Simulation summary

NiAl (space group Pm-3m), (6 5 -1) surface, unreconstructed, vicinal to (110); RPBE on rescaled PBEsol geometries (remark: not checked against measurements); workfunction 4.53 eV